Simulation summary

Calculations on near-interfacial V_O in an amorphous HfO₂/InGaZnO₄ bilayer, both layers amorphous (1.1 Å into the amorphous HfO2 from interface 1, total charge +2, reaction: H in the O vacancy + H on a nearby anion → the vacancy + H2) with r2SCAN + transition-state theory with a kT/h prefactor (remark: one path at one site in one model; not checked against measurements) yield a log10(k_forward [s⁻¹]), ZPE included, at 125 °C of 6.7 and a log10(k_forward [s⁻¹]), ZPE included, at 400 °C of 9.5.
Calculations on the elementary step MoO₂Cl₂* → MoOCl₂* + O* on H-covered Mo(110) with 10.7 preadsorbed H atoms per nm² (slab area 1.12 × 10⁻¹⁴ cm² per cell) with optB88-vdW//rev-vdW-DF2 (remark: the same calculation in rev-vdW-DF2 missed its lab check on clean surfaces' barriers; the layer rearranges into a higher form than its reference, and a lower one may exist) yield an ETS relative to the gas-phase reactant of -3.68 eV and a transition-state destabilization relative to the clean surface, both energies referenced to the gas (positive = less stable) of 1.03 eV.
Calculations on one impact of a neutral 25 eV He atom on W(100) without adsorbates (incident along the normal, on a line that passes 1.65 Å from W at the top and 1.80 Å from W at the top, slab at 0 K, at the moment of the greatest force on the projectile) with r2SCAN+rVV10 on r2SCAN geometries (remark: not checked against measurements; one trajectory, not a mean) yield a potential energy change ΔE_pot from the resting slab and far-off projectile of 21.61 eV.
Calculations on Nb substitutional at the S site of freestanding single-layer 2H-MoS₂ with dielectric-dependent range-separated hybrid r2SCAN yield a stable charge state at midgap Fermi level of 0.00 e, an upper limit of the stable charge-state range of 1 e and a q_min (stable charge states) of -1 e.
Calculations on an isolated pair of neutral Y and Au atoms (lowest electronic state found) with scalar-relativistic r2SCAN yield a HOMO energy at 1.4 Å of -3.31 eV, a HOMO energy at 1.5 Å of -3.63 eV, a HOMO energy at 1.6 Å of -3.42 eV, a HOMO energy at 1.8 Å of -3.36 eV, a HOMO energy at 2 Å of -3.49 eV and a HOMO energy at 2.2 Å of -3.63 eV.
With transition-state theory on r2SCAN+rVV10, we obtain for the reaction O-H* + AlCl3 → O-AlCl2* + HCl on a-SiO₂ slab with 4.1 surface OH per nm² (surface cell area 1.45 nm², p = 10 Pa) (remark: this method missed its lab check on sticking probabilities; one patch of a glass that a learned potential made; the adsorbed and transition states count from slightly different forms of the surface; the slab has a lower form) an Arrhenius activation energy for reaction from the adsorbed state (250 °C) of 0.58 eV, a log10 of the pre-exponential factor for the reaction from the adsorbed state in s⁻¹ at 250 °C of 11.8 and a log k (base 10, k in s⁻¹) for the surface reaction from the adsorbed state at 250 °C of 6.2.
Calculations on tetragonal (P42/nmc) HfO2 with Cr on 18.8% of the cation sites and compensating vacancies on 4.69% of the O sites (stress-free, one quasi-random Hf26Cr6O61 cell) with DFT-r2SCAN (remark: not checked against measurements; the tetragonal cell is distorted, and is tetragonal only on average) yield a direction-averaged optical permittivity of 4.86.
With PBEsol on rescaled r2SCAN geometries, we obtain for a freestanding [100]-oriented nanowire, 0.61 nm in diameter, of NbP (space group I4₁md) (6 atoms/cell, cell formula Nb₃P₃) a g(EF), electronic density of states per atom at the Fermi level of 0.656 states/(eV atom).
With DFT-r2SCAN, we obtain for an In atom (with a share of the trapped electrons; neighbours O at 2.07, 2.13 and 2.21 Å; nearest metal In at 2.84 Å; 1.78 Å from the defect) at an O vacancy holding one H (charge -1; as H on metal; the missing O was bonded to 2 In and 1 Zn; nearest metals In at 1.6 Å, In at 1.8 Å, Zn at 2.2 Å, Zn at 2.6 Å and In at 3.4 Å) in InGaZnO₄ (amorphous, low density, 5.24 g/cm³) (remark: a learned potential made the glass; metals trap two of the electrons, and in HSE06 such forms are almost never as stable as charge +1) an excess s-electron population in the atomic sphere over that of the same atom in the absence of the defect of 0.13.
With rev-vdW-DF2//r2SCAN+rVV10, we obtain for the etch step H(g) → H (on its neighbour Si), with the surface's Ge-Si parted (the first reaction of H• near the Ge-Si dimer bond of (*Si)2(*SiF)GeF) on Si₀.₅Ge₀.₅(100)-(2×1) with one F per dimer atom (site with one Si atom initially bonded to one F (1.59 Å) and three Ge (2.38, 2.39, 2.46 Å), 1.22 nm² surface cell) (remark: not checked against measurements; its electronic state is in doubt; one random arrangement of the alloy) an E(product) − E(separated reactants) of -1.52 eV.
With rev-vdW-DF2, we obtain for RuO(OH)* → RuO₂* + H* on Ru(101̄5) an O-H bond length in the transition state (breaking bond) of 1.39 Å, an imaginary frequency of the transition state (magnitude, rigid slab) of 1340 1/cm, a transition-state net Bader charge of the adsorbate of -0.97 e and a zero-point vibrational energy correction to the forward reaction barrier of -0.20 eV.
With DFT-r2SCAN, we obtain for the CsCl-type NiAl(110) / 4 atomic planes of bcc Mo(110) / CsCl-type NiAl(110) junction (listed from the bottom up, matched at 4:6:4 surface cells, strained by up to 2.5%, each crystal's close-packed rows turned from the last one's by 16° then 16°) (remark: an idealized interface) an interlayer spacing (between the lower NiAl and the Mo) of 2.29 Å, a shortest Al–Mo distance across the interface between the lower NiAl and the Mo layer of 2.69 Å and a shortest Ni–Mo distance across the interface between the lower NiAl and the Mo layer of 2.59 Å.